First-principles data

4H-carborundum, substitutional Mo impurity at the Si site (MoSi), Si(k) site, total magnetization 1 μ_B (q = +1) and 2 μ_B (q = 0); HSE06; ε(+/0) − E_v 1.19 eV; E_c − ε(+/0) 1.95 eV
monoclinic hafnium(IV) oxide (space group P21/c), substitutional Rh impurity at the Hf site (RhHf); DD-RSH-CAM (remark: less sure for a partly filled d or f shell); ε(2-/3-) − E_v 5.28 eV; E_c − ε(2-/3-) 1.51 eV
monoclinic zirconium(IV) oxide (space group P21/c), oxygen divacancy (VO–VO), lowest formation energy configuration for each q; HSE06 (remark: its two charges lie on unlike sites or axes; not checked against measurements); ε(+/0) − E_v 4.09 eV; linear pressure coefficient of ε(+1/0) − E_VBM 7 meV/GPa; pressure dependence of the (+1/0) level depth below E_C, d(E_C − E_T)/dP -11 meV/GPa
vanadium on Mo's site in free-standing monolayer MoS2 (2H) under 2% biaxial tension; r²SCAN+rVV10 + spin-orbit coupling (remark: such values missed their lab check); ε(+/0) − E_v -0.28 eV; E_c − ε(+/0) 1.57 eV; Fermi-level position of the +1/0 charge-state transition, with the vacuum level as zero -6.29 eV; ε(0/-) − E_v 0.53 eV; E_c − ε(0/-) 0.76 eV; Fermi-level position of the 0/-1 charge-state transition, with the vacuum level as zero -5.49 eV
α-TeO2 (space group P41212), interstitial Cl; HSE06 (remark: a lower state may be missing; the host's gap may be too narrow; this method missed its lab check); ε(+/-) − E_v 1.43 eV; E_c − ε(+/-) 2.78 eV
Cu interstitial in a-Si3N4, average of the lowest-energy sites of the cells; r²SCAN (remark: not checked against measurements; a learned potential made the glass; the guest binds to a flaw of the glass in some cells; a charge between them is left out, as it didn't stay on the guest); ε(+/-) − E_v 1.92 eV
V_Zr center (V = vanadium) in free-standing monolayer ZrSe2 (1T polytype); r²SCAN+rVV10 + spin-orbit coupling (remark: a shallow level, mostly set by the cell's size; depends on the cell's size; such values missed their lab check); ε(0/-) − E_v 0.06 eV; E_c − ε(0/-) 0.63 eV; Fermi-level position of the 0/-1 charge-state transition, with the vacuum level as zero -5.78 eV
Ru on Mo's site in free-standing monolayer 2H-MoSe2; r²SCAN+rVV10 (remark: such values missed their lab check); ε(2+/+) − E_v -0.22 eV; E_c − ε(2+/+) 1.79 eV; Fermi-level position of the +2/+1 charge-state transition, with the vacuum level as zero -5.80 eV; ε(+/0) − E_v 0.60 eV; E_c − ε(+/0) 0.97 eV; Fermi-level position of the +1/0 charge-state transition, with the vacuum level as zero -4.98 eV
monoclinic diarsenic triselenide (space group P21/c), Al interstitial (Al_i); HSE06 (remark: a lower state may be missing; this method missed its lab check); ε(3+/+) − E_v 0.71 eV; E_c − ε(3+/+) 1.35 eV
β-Ga2O3 (space group C2/m), interstitial N, net spin 0 μB at charge +3 and 1 μB at charge +2, in a metastable form at charge +3; HISS (remark: the same atoms are lower as another defect; this method missed its lab check); ε(3+/2+) − E_v 1.69 eV; E_c − ε(3+/2+) 3.70 eV
low quartz (silicon(IV) oxide), substitutional C impurity at the Si site (CSi), total magnetization (μB): 1 for q = +1, 0 for q = 0; DD-r²SCAN; ε(+/0) − E_v 2.67 eV; E_c − ε(+/0) 7.91 eV
adjacent Se vacancies on opposite sides of the layer in free-standing monolayer 1T-HfSe2; r²SCAN+rVV10 (remark: a shallow level, mostly set by the cell's size; depends on the cell's size; such values missed their lab check); ε(2+/+) − E_v 0.47 eV; E_c − ε(2+/+) 0.48 eV; Fermi-level position of the +2/+1 charge-state transition, with the vacuum level as zero -5.43 eV; ε(+/0) − E_v 0.78 eV; E_c − ε(+/0) 0.18 eV; Fermi-level position of the +1/0 charge-state transition, with the vacuum level as zero -5.12 eV
rutile magnesium difluoride (space group P42/mnm), substitutional C impurity at the F site (CF); HSE06 (remark: a charge may not be stable; the host's gap may be too narrow); ε(2+/+) − E_v 4.23 eV; E_c − ε(2+/+) 5.24 eV; ε(+/0) − E_v 4.43 eV; E_c − ε(+/0) 5.04 eV; ε(-/2-) − E_v 9.10 eV; E_c − ε(-/2-) 0.37 eV
YAG (yttrium aluminium garnet) (space group Ia-3d), Mo interstitial (Mo_i); HSE06 (remark: a lower state may be missing; less sure for a partly filled d or f shell; the host's gap may be too narrow; this method missed its lab check); ε(2+/+) − E_v 4.72 eV; E_c − ε(2+/+) 1.58 eV; ε(+/0) − E_v 5.25 eV; E_c − ε(+/0) 1.04 eV
Pd on Se's site in free-standing monolayer PdSe2 (pentagonal); HSE06 (remark: such values missed their lab check); ε(0/-) − E_v 2.02 eV; E_c − ε(0/-) 0.19 eV; Fermi-level position of the 0/-1 charge-state transition, with the vacuum level as zero -3.95 eV
alpha-germanium(II) telluride (space group R3m), Cr interstitial (Cr_i); DD-RSH-CAM (remark: a lower state may be missing; spin-orbit coupling matters here, and is left out; less sure for a partly filled d or f shell; a charge may not be stable; this method missed its lab check); ε(2+/+) − E_v 0.08 eV; E_c − ε(2+/+) 0.47 eV
zinc-blende GeSi, substitutional H impurity at the Ge site (HGe); HSE06; ε(0/-) − E_v 0.39 eV; E_c − ε(0/-) 0.70 eV
wurtzite aluminium nitride, Pt interstitial (Pt_i); r²SCAN with HSE06 band edges (remark: a lower state may be missing; spin-orbit coupling matters here, and is left out; less sure for a partly filled d or f shell; an unsure finite-size correction; the host's gap may be too narrow); ε(4+/3+) − E_v 0.49 eV; E_c − ε(4+/3+) 5.11 eV; ε(3+/+) − E_v 1.13 eV; E_c − ε(3+/+) 4.47 eV
indium gallium zinc oxide (space group P2/m), substitutional N impurity at the O site (NO), no cation disorder, lowest-energy defect geometry at each charge; r²SCAN (remark: not checked against measurements); ε(0/-) − E_v 1.29 eV; linear pressure coefficient of ε(0/-1) − E_VBM -7 meV/GPa; pressure dependence of the (0/-1) level depth below E_C, d(E_C − E_T)/dP 27 meV/GPa
rutile tin(IV) oxide (space group P42/mnm), Cu interstitial (Cu_i); r²SCAN with HSE06 band edges (remark: a lower state may be missing; less sure for a partly filled d or f shell; an unsure finite-size correction; the carriers may be the host's own; a charge may not be stable; the host's gap may be too narrow); ε(3+/2+) − E_v 0.32 eV; E_c − ε(3+/2+) 2.53 eV
wurtzite zinc monoxide (space group P63mc), oxygen divacancy (VO–VO), total magnetization (μB): 0 for q = +2, 1 for q = +1; r²SCAN (remark: one charge is never the lowest (negative U); this method missed its lab check); ε(2+/+) − E_v 1.12 eV; E_c − ε(2+/+) 0.14 eV
beta-Si3N4 (space group P63/m), K on Si's site; HSE06 (remark: the host's gap may be too narrow); ε(2-/3-) − E_v 2.68 eV; E_c − ε(2-/3-) 3.09 eV
Re_Mo–H_ad defect pair in a free-standing trigonal-prismatic (2H) MoTe2 monolayer; rev-vdW-DF2 (remark: the same atoms are lower as another defect; such values missed their lab check); ε(0/-) − E_v 1.03 eV; E_c − ε(0/-) 0.08 eV; Fermi-level position of the 0/-1 charge-state transition, with the vacuum level as zero -4.05 eV
HfZrO4 (space group Pc), F on O's site next to a vacancy of O, an ordered alloy, in its lowest form at each charge; HSE06 (remark: its two charges lie on unlike sites or axes; not checked against measurements); ε(0/3-) − E_v 5.11 eV; linear pressure coefficient of ε(0/-3) − E_VBM 15 meV/GPa; pressure dependence of the (0/-3) level depth below E_C, d(E_C − E_T)/dP -4 meV/GPa
ferroelectric lithium metaniobate (space group R3c), C interstitial (C_i); r²SCAN with HSE06 band edges (remark: a lower state may be missing; the host's gap is unsure); ε(2+/0) − E_v 3.95 eV; E_c − ε(2+/0) 1.08 eV
hexagonal La2O3 (space group P-3m1), interstitial Mo; HSE06 (remark: a lower state may be missing; less sure for a partly filled d or f shell; r2SCAN misplaces the host's 4f levels; an unsure finite-size correction; the host's gap may be too narrow; this method missed its lab check); ε(6+/4+) − E_v 1.68 eV; E_c − ε(6+/4+) 3.59 eV
zircon-type hafnium(IV) silicate, Mo interstitial (Mo_i); DD-RSH-CAM (remark: a lower state may be missing; less sure for a partly filled d or f shell; this method missed its lab check); ε(+/0) − E_v 6.29 eV; E_c − ε(+/0) 2.58 eV; ε(0/2-) − E_v 6.93 eV; E_c − ε(0/2-) 1.93 eV; ε(2-/4-) − E_v 7.61 eV; E_c − ε(2-/4-) 1.26 eV
h-BN (space group P63/mmc), Ru on B's site; G0W0@r²SCAN + r²SCAN+rVV10 relaxation energies (remark: less sure for a partly filled d or f shell; the host's gap may be too narrow; not converged with the cell's size; not checked against measurements); ε(+/0) − E_v 2.19 eV; ε(0/-) − E_v 3.76 eV; ε(-/2-) − E_v 5.61 eV
Sn on Si's site in free-standing monolayer MoSi2N4; r²SCAN+rVV10 (remark: an unsure charge correction; such values missed their lab check); ε(-/2-) − E_v 1.54 eV; E_c − ε(-/2-) 0.37 eV; Fermi-level position of the -1/-2 charge-state transition, with the vacuum level as zero -3.94 eV
Ta3N5 (space group Cmcm), C on Ta's site, on the 8f site with 6 N neighbours at a mean 2.09 Å; DD-RSH-CAM (remark: this method missed its lab check); ε(3+/-) − E_v 1.07 eV; E_c − ε(3+/-) 1.23 eV
zinc-blende AlAs (space group F-43m), H on As's site; HSE06; ε(2+/0) − E_v 0.90 eV; E_c − ε(2+/0) 1.19 eV
GeSi3 (space group P-4m2), Re on Ge's site, an ordered alloy; HSE06 (remark: spin-orbit coupling matters here, and is left out; less sure for a partly filled d or f shell; this method missed its lab check); ε(0/-) − E_v 0.34 eV; E_c − ε(0/-) 0.59 eV